Computed values

| Formula | Space group | Case | Functional | Remark | Result |
|---|---|---|---|---|---|
| lithium niobium oxide Li₃Nb₄O₁₂ | P1 | - | DFT (r2SCAN) | - | density 4.51 g/cm³; energy above competing phases 87 meV/atom; cohesive energy 6.06 eV/atom |
| half-Heusler NiZrSi | - | - | DFT (r2SCAN) | - | volume 16 Å³/atom |
| GeMo₂O₇ | P2₁ | - | r²SCAN+rVV10 | - | computed band gap 0.0 eV |
| (101̄0)-oriented Be₂SiC₂ surface | P6₃mc | - | DFT (r2SCAN) | - | ionization energy 4.9 eV |
| cobalt hafnium tin oxide CoHfSnO₆ | P1̄ | - | r²SCAN+U+rVV10 | - | density 7.32 g/cm³; energy above competing phases 113 meV/atom |
| Al₂CuPN₄ | Pmn2₁ | - | derived from r²SCAN and from AFQMC on cohesion (with the RPA's size correction) | - | cohesive energy by AFQMC per volume 0.521 eV/Å³ |
| hafnium vanadium fluoride HfVF₆ | R3̄ | - | hybrid DFT (HSE06) | - | computed least direct gap 4.08 eV |
| zinc hafnium nitride ZnHfN | Ibam | - | DFT (r2SCAN) | - | net moment 0.0 μB/atom |
| scandium molybdenum nitride ScMo₂N₃ | P6₃/mcm | - | DFT (r2SCAN) | - | net moment 0.0 μB/atom |
| Y₃MgSn₂ intermetallic | Cmcm | - | DFT (r2SCAN) | - | volume 28 Å³/atom |
| strontium cobalt iron nitride Sr₄CoFeN₄ | C2/m | - | DFT (r2SCAN) | the magnetic order is undecided | net moment 0.0 μB/atom |
| manganese iron scandium oxide MnFeSc₂O₆ | Ibca | - | r²SCAN+U | - | energy of formation -2.9 eV/atom |
| cesium nickel iron oxide Cs₂NiFeO₄ | P1̄ | - | the RPA on the spins' coupling (on r²SCAN+U's orbitals) | - | lead of parallel spins by the RPA -359 meV per magnetic atom |
| ScHfC₂N₅ | P1̄ | - | r²SCAN+rVV10 | - | density 4.49 g/cm³; energy above competing phases 4 meV/atom; cohesive energy 6.65 eV/atom |
| tungsten telluride W₂Te₃ | P1̄ | - | r²SCAN+rVV10 | - | volume 35 Å³/atom |
| thallium tin sulfide Tl₂Sn₂S₃ | C2/c | (110) surface | r²SCAN+rVV10 | - | surface energy 0.3 J/m2 |
| ruthenium vanadium oxide RuV₂O₅ | C2/c | - | r²SCAN+U | - | energy of formation -2.1 eV/atom |
| V₂ZnSn₂ intermetallic | Pbcm | - | DFT (r2SCAN) | - | volume 18 Å³/atom |
| Li2BeCl4 | I-42d | - | DFT (r2SCAN) | - | volume 20 Å³/atom |
| lead tin telluride Pb₇SnTe₈ | Fm3̄m | - | r²SCAN+rVV10 | - | shear modulus 28 GPa; Young's modulus 70 GPa |
| scandium zirconium nitride Sc₄ZrN₂ | P3̄m1 | - | DFT (r2SCAN) | - | volume 17 Å³/atom |
| molybdenum nickel silicide Mo₃Ni₂Si₃ | Cmcm | (010) surface, non-spin-polarized | DFT (r2SCAN) | - | surface energy 2.3 J/m2 |
| manganese hafnium nitride MnHfN₂ | P6₃mc | - | DFT (r2SCAN) | - | magnetisation with spins free to turn 0.00 T; net moment per magnetic atom with spins free to turn 0.00 μB |
| HfTi intermetallic | Pm3̄m | (210) surface | DFT (PBEsol) | - | work function 3.8 eV |
| zinc nickel oxide ZnNi₃O₄ | R3̄m | - | r²SCAN+U | - | volume 9 Å³/atom |
| Cd17Br32 | R-3 | - | hybrid DFT (HSE06) | - | computed least direct gap 1.05 eV |
| Hf₂MnIr intermetallic | Fm3̄m | - | DFT (r2SCAN) | - | energy of formation -0.6 eV/atom |
| titanium tungsten carbide Ti₂W₂C₃ | R3̄m | - | DFT (r2SCAN) | - | energy of formation -0.6 eV/atom |
| ZrMnAu₂ intermetallic | C2/m | - | DFT (r2SCAN) | - | volume 18 Å³/atom |
| Bi₃AgRhTiCa | P3m1 | - | DFT (r2SCAN) | - | energy of formation -0.4 eV/atom |
| manganese hafnium tantalum nitride MnHf₂TaN₅ | P1 | - | DFT (r2SCAN) | - | energy of formation -1.4 eV/atom |
| Rh3Si4 | Pnma | - | the learned potential PET-MAD, at its own relaxed structure and not DFT's | - | volume in a learned potential, at its own relaxed structure 14.22 Å³ per atom; formation energy in a learned potential, at its own relaxed structures -0.741 eV per atom; energy above rivals in a learned potential, at its own relaxed structures -7 meV per atom |